First-principles data

HLE17 run on Hg1 S1 Se1 Zn1 (110) surface (P222₁, No. 17), thickness t = 16.3 Å finished: electron affinity = 5.5 eV
PET-OMAD-S (machine-learned potential) run on Ti3NbGe5Si3 (P2), neutral Nb-on-Ge antisite (next to 8 Ge, 2 Nb, 1 Si and 3 Ti), 36-atom cell, from the pure elements finished: defect formation energy = 1.3 eV
DFT-LDA run on Ag1 Hf1 Zr2 (P4/mmm, No. 123) (remark: doubtful: it includes the strain energy of another functional's geometry) finished: enthalpy of formation = -0.1 eV/atom
HSE06 hybrid DFT run on MgSc4AgZn2 (R-3m), Hg substituting for Ag, 14.3% Hg finished: average DOS within approximately ±0.4 eV of the Fermi level = 0.554 states/eV per atom
GLLB-SC run on Hg2 Mg2 Se1 Te3 (Pm, No. 6) finished: electron effective mass m* = 0.12 m_e
r2SCAN meta-GGA run on NbCuAl (I4mm), (100) surface, 8.6 Å film finished: average DOS within approximately ±0.2 eV of the Fermi level = 0.328 states/eV per atom
HSE06 hybrid DFT run on C2 Si1 Ti1 (112̄0) surface (R3m, No. 160), thickness t = 6.3 Å (remark: doubtful: the cells may differ in a second way, such as a distortion that only some of them made, so their differences needn't come from the stated change) finished: calculated band gap = 1.2 eV
r²SCAN+SOC run on Ge1 I1 O6 Rb1 (P312, No. 149), neutral Ge self-interstitial, 27-atom supercell finished: calculated largest gap near EF = 2.384 eV, calculated highest occupied to lowest unoccupied eigenvalue gap = 2.384 eV
r²SCAN+SOC run on HfZrTaS6 (P312), sheet, 2 layers finished: average DOS within approximately ±0.2 eV of the Fermi level = 0.405 states/eV per atom
r²SCAN+SOC run on bcc elemental tantalum (001) surface, thickness t = 4.9 Å finished: WF = 3.7 eV [lab value: work function = 4.15 eV (single crystal, (001) face)]
HSE06 hybrid DFT run on bcc elemental sodium, Cd at a substitutional site, on 1 of 32 sublattice sites finished: average DOS within approximately ±0.4 eV of the Fermi level = 0.439 states/eV per atom
r²SCAN+rVV10 run on hexagonal GST147 (P3̄m1, No. 164), substitutional Pt impurity at the Sb site (site 1 of 2), on 1 of 16 sublattice sites finished: total spin moment ms of the cell = 1 Bohr magnetons, maximum atom-resolved spin moment = 0.266 Bohr magnetons
optB86b-vdW run on Ba2 Pd4 S7 Sb1 (Cm, No. 8), dopants close together finished: calculated highest occupied to lowest unoccupied eigenvalue gap = 0.111 eV
r²SCAN+SOC run on C1 In1 Zr6 (R3̄, No. 148) (remark: doubtful: it includes the strain energy of another functional's geometry) finished: enthalpy of formation = -0.4 eV/atom
DFT-LDA run on Ca1 I1 Te1 Tl1 (R3m, No. 160), ultrathin sheet, 1L (remark: doubtful) finished: IP = 6.1 eV
AM05 run on Mo1 O4 Sr2 (Fmmm, No. 69) finished: cell volume per atom = 14 Å3/atom
r2SCAN meta-GGA run on Ti2VO6 (Pnnm), (010) surface, 9.9 Å film finished: surface energy = 1.0 J/m2
r²SCAN+SOC run on Ba5 Ca1 (P6̄2m, No. 189) finished: enthalpy of formation = 0.0 eV/atom
r2SCAN meta-GGA run on Cu4 Mg1 P2 (001) surface (P4₂/mnm, No. 136), thickness t = 3.7 Å finished: calculated band gap = 0.0 eV
DFT (PBEsol) run on Cl6 Hg1 Pd1 Tl2 (C2/m, No. 12) finished: Debye temperature ΘD from the average sound velocity = 112.3 K
DFT (PBEsol) run on Ruddlesden-Popper Sr₃Fe₂O₇, substitutional H impurity at the O site (site 1 of 3), on 1 of 28 sublattice sites finished: average DOS within approximately ±0.4 eV of the Fermi level = 0.298 states/eV per atom, total spin moment ms of the cell = 25.36 Bohr magnetons, maximum atom-resolved spin moment = 2.725 Bohr magnetons
HSE06 hybrid DFT run on Ir1 K1 Se2 (112̄0) surface (R3̄m, No. 166), thickness t = 5.8 Å (remark: doubtful: it includes the strain energy of another functional's geometry) finished: surface energy = 0.9 J/m2
DFT (PBEsol) run on Li4Cd4TiAg (P4/m) finished: enthalpy of formation = 0.0 eV/atom
r2SCAN meta-GGA run on Ba2Ag4Sn3Bi (P-4m2), Sb substituting for Sn (4-fold site), 1 in 12 finished: average DOS within approximately ±0.4 eV of the Fermi level = 0.440 states/eV per atom
DFT (PBEsol) run on Ga4 N1 P3 (112̄0) surface (P3m1, No. 156), thickness t = 5.5 Å finished: IP = 5.5 eV
r2SCAN meta-GGA run on hexagonal diamond elemental silicon (101̄1) surface (P6₃/mmc, No. 194), 7.3 Å thick hydrogen-passivated film finished: E_surf with the bulk solid and H₂ molecules as reference states = 0.316 J/m2
r²SCAN-L run on Ir1 Nb1 (P4/mmm, No. 123), substitutional Hf impurity at the Nb site, on 1 of 16 sublattice sites (remark: doubtful: it includes the strain energy of another functional's geometry) finished: energy of substitution = -0.6 eV
r2SCAN meta-GGA run on Cu1 In1 S3 Sr1 (001) surface (P2₁/m, No. 11), thickness t = 8.1 Å finished: ⟨dNN⟩ = 2.526 Å, distance between the top and bottom atomic planes of the slab = 6.112 Å, smallest interatomic separation = 2.317 Å
DFT (PBEsol) run on IrCo2Ga (F-43m), (110) surface, 6.2 Å film finished: surface energy = 2.1 J/m2
OFR2 run on C3 Hf2 V1 (110) surface (I4/mmm, No. 139), thickness t = 9.0 Å (remark: doubtful: it includes the strain energy of another functional's geometry) finished: surface energy = 1.5 J/m2
SOGGA run on Pb2Sn2S3Se (R-3m), Tl substituting for Pb, 1 in 8 finished: calculated highest occupied to lowest unoccupied eigenvalue gap = 0.000 eV
DFT (PBEsol) run on Sc3RhNi2Sn3, (10-10) film, about 13 Å thick (on the ordered crystal's own axes) finished: length of lattice vector a = 3.487 Å, b = 7.254 Å, ⟨dNN⟩ = 2.640 Å, distance between the outermost atomic planes = 10.87 Å